{"formula": "orthorhombic Ca₃Ga₈", "sg": "Immm, no. 71", "case": "+2% biaxial strain in the (001) plane", "xc": "PET-OMat-S (machine-learned potential)", "energy relative to the unstrained cell [meV/atom]": 4.949, "mean in-plane stress, positive in tension [GPa]": 1.745}
{"formula": "TiO₂-II", "case": "+3% biaxial strain in the (010) plane", "xc": "PET-MAD-S 1.6 (machine-learned potential)", "energy relative to the unstrained cell [meV/atom]": 21.23, "mean in-plane stress, positive in tension [GPa]": 11.09}
{"formula": "trigonal Sn₃N₄", "sg": "P31c, no. 159", "case": "-2.4% uniaxial strain along [1-100]", "xc": "PBEsol", "energy relative to the unstrained cell [meV/atom]": 3.529, "uniaxial stress, positive in tension [GPa]": -2.630}
{"formula": "trigonal Cu₆TeSe₅", "sg": "P3m1, no. 156", "case": "-1% biaxial strain in the (0001) plane", "xc": "PET-MAD-S 1.6 (machine-learned potential)", "energy relative to the unstrained cell [meV/atom]": 1.690, "mean in-plane stress, positive in tension [GPa]": -1.325}
{"formula": "tetragonal CaCdMo₂O₈", "sg": "I4̄, no. 82", "case": "+0.5% biaxial strain in the (100) plane", "xc": "PBEsol", "energy relative to the unstrained cell [meV/atom]": 0.184, "mean in-plane stress, positive in tension [GPa]": 0.664}
{"formula": "fergusonite LaNbO4", "sg": "C2/c", "case": "+1.5% biaxial strain in the (001) plane", "xc": "optB88-vdW", "energy relative to the unstrained cell [meV/atom]": 1.367, "mean in-plane stress, positive in tension [GPa]": 0.895}
{"formula": "SnSe", "case": "2D sheet, -1% biaxial strain in its plane", "xc": "SevenNet-0 (machine-learned potential)", "energy relative to the unstrained cell [meV/atom]": 1.450, "mean in-plane stress, positive in tension [N/m]": -0.526}
{"formula": "zinc-blende InAs", "sg": "F-43m", "case": "+5.4% shear strain between [001] and [110]", "xc": "CHGNet 0.3.0 (machine-learned potential)", "energy relative to the unstrained cell [meV/atom]": 1.897, "shear stress [GPa]": 0.309}
{"formula": "orthorhombic TiPtSi₂", "sg": "Pmn2₁, no. 31", "case": "+3% biaxial strain in the (001) plane", "xc": "PET-MAD-S 1.6 (machine-learned potential)", "energy relative to the unstrained cell [meV/atom]": 19.79, "mean in-plane stress, positive in tension [GPa]": 6.449}
{"formula": "cubic perovskite SrNbO₃", "sg": "Pm3̄m, no. 221", "case": "+2.4% biaxial strain in the (001) plane, other dimensions held", "xc": "PET-OMat-S (machine-learned potential)", "energy relative to the unstrained cell [meV/atom]": 18.39, "mean in-plane stress, positive in tension [GPa]": 8.502}
{"formula": "FeAl", "sg": "Pm-3m", "case": "+2% biaxial strain in the (110) plane, other dimensions held", "xc": "MEAM (force field)", "energy relative to the unstrained cell [meV/atom]": 8.490, "mean in-plane stress, positive in tension [GPa]": 5.186}
{"formula": "SnSi4Ge5", "sg": "Cm", "case": "+3.6% biaxial strain in the (010) plane", "xc": "GFN1-xTB (tight binding)", "energy relative to the unstrained cell [meV/atom]": 25.59, "mean in-plane stress, positive in tension [GPa]": 4.535}
{"formula": "orthorhombic Au₂PbPSb", "sg": "Amm2, no. 38", "case": "+3.6% uniaxial strain along [010], other dimensions held", "xc": "PET-OMAD-S (machine-learned potential)", "energy relative to the unstrained cell [meV/atom]": 6.467, "uniaxial stress, positive in tension [GPa]": 2.158}
{"formula": "TaS₂", "case": "2D sheet, +4% biaxial strain in its plane", "xc": "MACE-MPA-0 (machine-learned potential)", "energy relative to the unstrained cell [meV/atom]": 35.05, "mean in-plane stress, positive in tension [N/m]": 3.796}
{"formula": "Na2H4NiSe2O10", "sg": "P-1", "case": "-1% biaxial strain in the (100) plane", "xc": "MACE-MPA-0 (machine-learned potential)", "energy relative to the unstrained cell [meV/atom]": 0.584, "mean in-plane stress, positive in tension [GPa]": -0.833}
{"formula": "trigonal CoNiCu", "sg": "P3m1, no. 156", "case": "-1% uniaxial strain along [1-100]", "xc": "EAM (force field)", "energy relative to the unstrained cell [meV/atom]": 0.692, "uniaxial stress, positive in tension [GPa]": -1.975}
{"formula": "monoclinic ordered Sn₀.₇₅Ge₀.₂₅O₂", "sg": "C2/m, no. 12", "case": "-3% uniaxial strain along [100]", "xc": "MACE-MPA-0 (machine-learned potential)", "energy relative to the unstrained cell [meV/atom]": 4.515, "uniaxial stress, positive in tension [GPa]": -3.991}
{"formula": "rhombohedral ordered RuGe₀.₇₅Si₀.₂₅", "sg": "R3, no. 146", "case": "+2% biaxial strain in the (0001) plane, other dimensions held", "xc": "PET-OMat-S+D3(BJ) (machine-learned potential)", "energy relative to the unstrained cell [meV/atom]": 14.68, "mean in-plane stress, positive in tension [GPa]": 8.107}
{"formula": "monoclinic ordered Ba₀.₅Sr₀.₅P₂O₆", "sg": "P2/m, no. 10", "case": "+0.75% shear strain between [100] and [010]", "xc": "PET-OMat-S (machine-learned potential)", "energy relative to the unstrained cell [meV/atom]": 0.219, "shear stress [GPa]": 0.839}
{"formula": "monoclinic Ga₆AlN₇", "sg": "C2/m, no. 12", "case": "+0.5% biaxial strain in the (100) plane", "xc": "GFN1-xTB (tight binding)", "remark": "doubtful: it relaxed to a cell whose proportions differ from the given one's by over 8%", "energy relative to the unstrained cell [meV/atom]": 0.348, "mean in-plane stress, positive in tension [GPa]": 0.942}
{"formula": "As2S3", "case": "sheet, +1% uniaxial strain in its plane, at right angles to a shortest lattice vector", "xc": "PBEsol", "energy relative to the unstrained cell [meV/atom]": 0.476, "uniaxial stress, positive in tension [N/m]": 0.350}
{"formula": "rhombohedral ZnSnO₃", "sg": "R3c, no. 161", "case": "-3.6% biaxial strain in the (0001) plane", "xc": "rigid-ion Morse (force field)", "energy relative to the unstrained cell [meV/atom]": 31.92, "mean in-plane stress, positive in tension [GPa]": -13.48}
{"formula": "hexagonal ordered W₀.₅Mo₀.₅S₂", "sg": "P6̄m2, no. 187", "case": "+1% uniaxial strain along [11-20]", "xc": "PET-OMAD-S+D3(BJ) (machine-learned potential)", "energy relative to the unstrained cell [meV/atom]": 1.198, "uniaxial stress, positive in tension [GPa]": 2.291}
{"formula": "rhombohedral ordered In₀.₈Ga₀.₂Bi", "sg": "R3m, no. 160", "case": "+1.5% biaxial strain in the (0001) plane", "xc": "PBE+D3(BJ)", "energy relative to the unstrained cell [meV/atom]": 3.406, "mean in-plane stress, positive in tension [GPa]": 0.907}